DFT results

When NaSr$_{2}$Zr$_{5}$Zn$_{14}$ in R3m (temperature: 450, phases: crystal) is calculated with r2SCAN+rVV10, the crystal volume V at T = 450 K from ab initio MD is 20.63 Å³ per atom.